Task: estimate the GFN1-xTB (tight binding) result for Ti (titanium) in P6/mmm, no. 191 (+1.5% uniaxial strain along [0001]) (remark: without LO-TO splitting).
Answer: highest zone-center phonon 284 cm⁻¹

Q: What does r2SCAN give for Ba₂N₂H in C2/c, no. 15 (+2% biaxial strain in the (001) plane) (remark: without LO-TO splitting)?
A: The highest zone-center phonon is 1303 cm⁻¹.